| crystal | case | method | remark | result |
|---|---|---|---|---|
| reaction Ni(iPr-dad)2(g) + 38 O3(g) → Ni(s) + 12 CO2(g) + 4 HCN(g) + 38 O2(g) + 14 H2O(g) | iPr-dad: 1,4-diisopropyl-1,4-diazabutadiene | r2SCAN+rVV10//rev-vdW-DF2 | this method missed its lab check, putting depositions too far uphill | electronic reaction energy -138.62 eV; reaction free energy with each gas at 1 bar (200 °C) -159.27 eV; reaction free energy with each gas at 1 bar (300 °C) -163.59 eV; reaction free energy with each gas at 1 bar (400 °C) -167.82 eV |
| the reaction CH3* → CH2* + H* on Al-terminated Ni2Al3(10-11) | - | harmonic transition-state theory on optB88-vdW//rev-vdW-DF2 | the same calculation in rev-vdW-DF2 missed its lab check on barriers | log10 of the forward rate constant in s⁻¹ (200 °C) -2.2; log10 of the forward rate constant in s⁻¹ (300 °C) 0.3; log10 of the forward rate constant in s⁻¹ (400 °C) 2.1; log10 of the backward rate constant in s⁻¹ (300 °C, per site at unit coverages) -0.4 |